WC run on ScS4 in P4/mcc finished: volume = 19.2 Å³ per atom
r2SCAN+D3(BJ) run on C₆H₈N₂O₂ in P2₁/c, at 3 GPa finished: lowest optical phonon frequency at Γ (imaginary shown as negative) = 70.19 1/cm